First-principles data

At the r²SCAN level, an In atom (bonded to 6 O; 3.97 Å from the defect) at an O vacancy (charge 0; the missing O was bonded to 2 In, 1 Ga and 1 Zn; nearest metals Zn at 1.5 Å, Ga at 1.7 Å, In at 2.2 Å, In at 2.7 Å and In at 3.2 Å) in non-crystalline In–Ga–Zn oxide with [In]:[Ga]:[Zn] = 3:2:1 (remark: not checked against measurements; a learned potential made the glass; with the core hole its sign may differ) shows an initial-state In 1s binding-energy shift (relative to its element's mean in the defect-free film) of 0.24 eV and an initial-state In 1s binding-energy shift (relative to the same atom without the defect) of 0.07 eV.
According to r²SCAN, an In atom (bonded to 4 O; 3.77 Å from the defect) at interstitial H (charge +1; as a hydroxyl; nearest metals Zn at 2.3 Å, In at 2.4 Å, In at 2.4 Å, In at 2.6 Å and In at 3.7 Å) in amorphous In-Zn oxide (In:Zn = 5:1) (remark: not checked against measurements; a learned potential made the glass; without the cell's charged background, about 0.2 eV higher per unit of positive charge; with the core hole its sign may differ) has an initial-state In 1s binding-energy shift (relative to its element's mean in the defect-free film) of 0.25 eV and an initial-state In 1s binding-energy shift (relative to the same atom without the defect) of 0.07 eV.
According to r²SCAN, an In atom (neighbours O at 2.11, 2.12, 2.18, 2.19 and 2.45 Å; H at 1.85 Å; nearest metal Zn at 3.18 Å; 1.85 Å from the defect) at an O vacancy holding one H (charge -1; as H on metal; the missing O was bonded to 3 In and 1 Zn; nearest metals In at 2.0 Å, Zn at 2.2 Å, In at 2.3 Å, In at 2.3 Å and Ga at 3.0 Å) in non-crystalline In–Ga–Zn oxide with [In]:[Ga]:[Zn] = 3:1:1 (remark: not checked against measurements; a learned potential made the glass; it may ionize in a larger cell; metals trap two of the electrons, and in HSE06 such forms are almost never as stable as charge +1; includes a lasting rearrangement of the glass; without the cell's charged background, about 0.2 eV higher per unit of positive charge; with the core hole its sign may differ) has an initial-state In 1s binding-energy shift (relative to its element's mean in the defect-free film) of -0.09 eV and an initial-state In 1s binding-energy shift (relative to the same atom without the defect) of 0.02 eV.
At the r²SCAN level, an In atom (bonded to 6 O; 3.94 Å from the defect) at an O vacancy with one H 2.0 Å away (charge -1; as H on metal; the missing O was bonded to 1 In, 1 Ga and 1 Zn; the metals nearest to the vacant site are Zn at 1.6 Å, Ga at 1.7 Å, In at 2.3 Å, Zn at 3.4 Å and In at 3.4 Å) in non-crystalline In–Ga–Zn oxide with [In]:[Ga]:[Zn] = 5:1:6 (remark: not checked against measurements; a learned potential made the glass; it may ionize in a larger cell; metals trap two of the electrons, and in HSE06 such forms are almost never as stable as charge +1; without the cell's charged background, about 0.2 eV higher per unit of positive charge; with the core hole its sign may differ) shows an initial-state In 1s binding-energy shift (relative to its element's mean in the defect-free film) of 0.06 eV and an initial-state In 1s binding-energy shift (relative to the same atom without the defect) of -0.26 eV.